First-principles data

monoclinic CsBeCl3 (C2/m) was studied in DFT-PBEsol, where its formation energy per atom equals -1.79 eV/atom.
tetragonal Zr2N2O (I4/mmm) was studied in GAM (remark: doubtful: it includes the strain energy of another functional's geometry), where its formation energy per atom equals -1.64 eV/atom.
Within DFT-HSE06, hexagonal MgNi (P63/mmc) (remark: doubtful: it includes the strain energy of another functional's geometry) is found to have a formation energy per atom of -0.10 eV/atom.
Lu8O8H7F (R3m) was studied in r2SCAN+rVV10, where its formation energy per atom equals -2.71 eV/atom.
Within DFT-PBEsol, monoclinic BaGaSnSb3 (P21/m) is found to have a formation energy per atom of -0.34 eV/atom.
monoclinic CaHfSiO5 (C2/c) was studied in rev-vdW-DF2 (remark: doubtful: it includes the strain energy of another functional's geometry), where its formation energy per atom equals -3.43 eV/atom.
monoclinic Hf3Zr2Ti2N7 (C2/m) was studied in DFT-HSE06 (remark: doubtful: it includes the strain energy of another functional's geometry), where its formation energy per atom equals -1.77 eV/atom.
Within DFT (LDA), monoclinic TaW3Mo4 (P2/m) is found to have a formation energy per atom of -0.06 eV/atom.
Within vdW-DF-cx, hexagonal lutetium scandate (P63/mmc) (remark: doubtful: it includes the strain energy of another functional's geometry) is found to have a formation energy per atom of -3.74 eV/atom.
Within DFT (LDA), La3AgAu (Cmcm) (remark: doubtful: it includes the strain energy of another functional's geometry) is found to have a formation energy per atom of -0.34 eV/atom.
Within DFT-PBEsol, orthorhombic Ba3Sr3Mg2 (Immm) is found to have a formation energy per atom of -0.02 eV/atom.
A sheet of Sn2Se3 (R-3m) (1 layer) was studied in DFT-r2SCAN (remark: doubtful: it includes the strain energy of another functional's geometry), where its formation energy per atom equals -0.39 eV/atom.